DFT results

PdSr$_{2}$O$_{3}$, thin (001)-oriented layer, ca. 13 Å thick, outermost strontium exchanged for barium by optB88-vdW → ionization potential (IP) 2.07 eV
SnPb$_{2}$SeTe$_{2}$ [#44], (100) face, 4.4 Å thin film by DFT (PBEsol) → ionization potential (IP) 4.34 eV
Al$_{2}$PSb [#160], (11$\bar{2}$0) face, 12.4 Å thin film by DFT (PBEsol) → ionization potential (IP) 4.91 eV
phenacite-type Ge$_{3}$N$_{4}$, (0001) face, 7.7 Å thin film by DFT (PBEsol) → ionization potential (IP) 6.00 eV
chalcopyrite GaAgS$_{2}$ [#122], (110) face, 14.0 Å thin film by r2SCAN meta-GGA → ionization potential (IP) 6.22 eV
ZnHg$_{2}$TeS$_{2}$ [#44], (100) face, 4.3 Å thin film by HSE06 hybrid DFT → ionization potential (IP) 6.03 eV
ordered In0.5Ga0.25Al0.25As [Cm, #8], (010) surface, film 6.3 angstroms in thickness by MS2 → ionization potential (IP) 5.23 eV
4H-SnS$_{2}$ [#186], nanosheet, 2 monolayers by PBE+D3 → ionization potential (IP) 6.76 eV; vs measured: SnS2 (P-3m1): ionisation energy = 6.44 eV (single crystal, 300 K, slight surface contamination, possible band bending, XPS)
ZnSiN2 [R3m], (11-20) surface, 6.1 Å film by HSE06@PBE → ionization potential (IP) 6.65 eV
scheelite-type CaSeO$_{4}$, (001) face, 11.6 Å thin film by DFT (PBE) → ionization potential (IP) 7.61 eV
BiSbTe$_{3}$ [#12], nanosheet, 2 monolayers by HSE06@PBE → ionization potential (IP) 5.06 eV
c-BN, (110) face, 6.4 Å thin film by LAK → ionization potential (IP) 6.84 eV